Calculations on bis(ethylcyclopentadienyl)ruthenium adsorbed on a full inhibitor layer of butanethiol (bound by BuSH + OH* → C4H9S* + H2O; 5.2 per nm²), less one molecule per cell, on a-InGaZnO4 with a surface OH coverage of 6.9 per nm² (at a gas pressure of 10 Pa, in a 1.16 nm² simulation cell) with transition-state theory on optB88-vdW//r2SCAN+rVV10 (remark: not checked against measurements; one patch of a glass that a learned potential made; the slab has a lower form; with estimated vibrations) yield a log10 of the equilibrium fractional coverage by the intact molecule, ignoring reactions (250 °C) of -5.7.